1. Co3Ni2Y in Cmmm: PBEsol (remark: doubtful: the cell and its end members may not have kept one structure) excess enthalpy over a mechanical mixture of P6/mmm YNi5 and P6/mmm YCo5 34.84 meV atom⁻¹